When Ta5W (P-3m1) is calculated with EAM (force field) (remark: without LO-TO splitting), the highest phonon wavenumber at q = 0 (without LO–TO splitting) is 164 cm⁻¹.
We ran DFT (PBEsol) on YZn3Ru2 (Cmmm) (on the lattice of YZn3Co2) (remark: without LO-TO splitting) and found that its highest phonon wavenumber at q = 0 (without LO–TO splitting) is 338 cm⁻¹.